freestanding (101)-oriented ZrO2 thin film 6 cation layers thick, cut from the ferroelectric orthorhombic Pca2_1 phase, [001] polar axis, 1×2 in-plane supercell, 1 extra O²⁻ on the positive surface and 1 missing from the negative surface per 74 Å² by r2SCAN on r2SCAN+rVV10 geometries (remark: not checked against measurements) -> vacuum-level shift on going from the negatively to the positively polarised face 0.25 eV